Computed values

r2SCAN+rVV10 gives Ra$_2$PO$_2$N$_2$H (Cmc2$_1$) a volume of 15.6 Å³ per atom. DFT (r2SCAN) gives HfZrO4 (P2/c) a volume of 14.2 Å³ per atom. r2SCAN+rVV10 gives MgInAlAs$_2$Te (P6$_3$mc) a volume of 27.8 Å³ per atom. HSEsol predicts that Cu$_3$PSe$_3$S (Cm) has a volume of 19.2 Å³ per atom.